crystal  space group  system  functional  distance from the Pt atom to its nearest neighbour, Al (charge 0) [Å]
GaAlSb2  P-4m2  Pt_i defect, ordered alloy  DD-RSH-CAM  2.51